{"formula": "4L WSe2 (AbA/BcB/CaC/AbA)", "case": "registry given bottom first, anions in caps, symmetric dual-gate FET doping, electronic T = 300 K, frozen ions", "xc": "r2SCAN+rVV10", "remark": "not checked against measurements; rough if the carriers fill a light pocket", "EF relative to the VBM (ps = 3×10¹³ cm⁻²) [meV]": -67, "EF relative to the VBM (ps = 1×10¹³ cm⁻²) [meV]": -14, "EF relative to the VBM (ps = 0.3×10¹³ cm⁻²) [meV]": 27, "EF relative to the CBM (ns = 0.3×10¹³ cm⁻²) [meV]": -67, "EF relative to the CBM (ns = 1×10¹³ cm⁻²) [meV]": -33, "EF relative to the CBM (ns = 3×10¹³ cm⁻²) [meV]": -1}